formula, case, theory, remark, "infrared intensity (per cell, field normal to the surface) [km/mol]"
"hydroxylated monoclinic HfO2(-111), with 2.3 terminal OH and 2.3 bridging OH per nm²", "band of the Hf-O stretch of O bonded to two Hf (mixed with the skeletal bend at Hf bonded to two Cl and two O; one mode per cell) at the reacting site after the step O-H* + O-HfCl3* → (O)2HfCl2* + HCl (earlier: HfCl4 binds at O-H and loses Cl as HCl), 1.3 nm² cell", DFT-PBEsol, "not checked against measurements; the product may have lower forms; less sure, as it couples to atoms that were held", 19